low-density amorphous structure of InGaZnO₄ at 5.53 grams per cubic centimetre, O atom (bonded to 1 In, 1 Ga and 1 Zn; to 2 In, 1 Ga and 1 Zn without the defect; 2.95 Å from the defect) at an O vacancy (charge 0; the missing O was bonded to 1 In and 2 Ga; nearest metals Ga at 1.6 Å, In at 1.7 Å, Ga at 2.5 Å, Zn at 3.0 Å and Ga at 3.5 Å); LAK on r²SCAN geometries (remark: such values missed their lab check; a learned potential made the glass); C_Q (e²qQ/h) of ¹⁷O: 3.33 MHz